Simulation summary

At the r2SCAN+D3(BJ)-ATM level, an antifluorite rubidium selenide(110) slab (11.5 Å film) shows a conduction band minimum below the vacuum level of 1.41 eV.
According to HSE06@PBE, the (11-20) surface of NaSbSeTe (space group R3m) (8.4 Å film) has a conduction band minimum below the vacuum level of 3.27 eV.
At the PBE+D3 level, a sheet of Sb2Se3 (space group Pnma) (1 layer) shows a conduction band minimum below the vacuum level of 4.58 eV. When Sb2Se3 (Pnma) is measured, the electron affinity is 4.15 eV.
According to r²SCAN, a sheet of GeBiSbTe4 (space group R3m) (1 layer) (remark: doubtful) has a conduction band minimum below the vacuum level of 4.21 eV.
According to HSE06@PBE, the (010) surface of Ta2O5 (space group Pmmn) (6.6 Å film) has a conduction band minimum below the vacuum level of 3.10 eV. Experiment gives Ta2O5 (phase not stated) an electron affinity of 3.3 eV.
At the r2SCAN+D3(BJ) level, a sheet of SiSSe (space group P3m1) (1 layer) (remark: doubtful) shows a conduction band minimum below the vacuum level of 5.20 eV.
According to PBE, a double perovskite CoO6ReSr2(100) slab (8.4 Å film) (remark: not the ground state; doubtful) has a conduction band minimum below the vacuum level of 4.14 eV.
According to PBEsol, a slab model of the (110) surface of TlI (thallium iodide) (about 15 Å thick) has a conduction band minimum below the vacuum level of 3.92 eV.
At the PBE+D4 level, a free-standing 2D crystal of ClGaTe (space group Pnnm) (3 layers) shows a conduction band minimum below the vacuum level of 4.34 eV.
At the revPBE level, a monoclinic zirconia(001) slab (space group P21/c) (10.4 Å film) shows a conduction band minimum below the vacuum level of 3.22 eV. Experiment gives ZrO2 (phase not stated) an electron affinity of 2.5 eV.
According to PW91, an ordered Mg0.5Zn0.5Te(11-20) slab (space group R3m) (4.4 Å film) has a conduction band minimum below the vacuum level of 3.06 eV.
According to PBE, a Ga2GeTe(11-20) slab (space group R3m) (4.2 Å film) has a conduction band minimum below the vacuum level of 3.67 eV.